First-principles data

HSE06 ΔSCF on r2SCAN+rVV10 geometries predicts that a Cl atom (bonded to 2 Zn of the surface) of reacted TaCl5 (split into Cl4Ta (on O and Zn) and Cl (on Zn)) on (0001) face of wurtzite-structure ZnO after hydroxylation, carrying 5.6 OH bridges per nm² (adsorption density 0.92 nm⁻²) (remark: not checked against measurements; the slab has an unscreened polarization field; other products may be lower) has a core-level Cl 2p3/2 binding-energy shift relative to Cl bonded to Ta in gaseous TaCl5, a mean over 5 such atoms of -4.60 eV.
PBEsol ΔSCF on r2SCAN+rVV10 geometries gives a Cl atom (in Cl3OW; bonded to W, and to 2 Co of the surface) of reacted WOCl4 (split into Cl3OW (on Co) and Cl (on Co)) on adsorbate-free Co (0001) facet (adsorption density 1.19 nm⁻²) (remark: not checked against measurements; other products may be lower) a Cl 2p3/2 binding energy shift relative to Cl bonded to W in gas-phase WOCl4 (work function of the adsorbate-free surface added) of -1.95 eV.
PBEsol ΔSCF on r2SCAN+rVV10 geometries predicts that a Cl atom (bonded to Nb, and to 2 Ru of the surface; one of 2 alike) of intact adsorbed NbCl5 on adsorbate-free Ru (0001) facet (adsorption density 0.99 nm⁻²) (remark: not checked against measurements) has a ΔEB(Cl 2p3/2) + Φ(adsorbate-free surface), relative to the average over 5 Cl bonded to Nb in gaseous NbCl5 of -1.72 eV.
RPBE ΔSCF on r2SCAN+rVV10 geometries predicts that a Cl atom (in Cl3Mo; bonded to Mo, and to Ir of the surface; one of 2 alike) of the adsorbed product of the step MoCl4* → MoCl3* + Cl* (earlier: MoCl5 dissociates at its bond to Cl) on adsorbate-free Ir (111) facet (adsorption density 0.98 nm⁻²) (remark: not checked against measurements; the product may have lower forms) has a Cl 2p3/2 binding energy shift relative to Cl bonded to H in gas-phase HCl (work function of the adsorbate-free surface added) of -3.57 eV.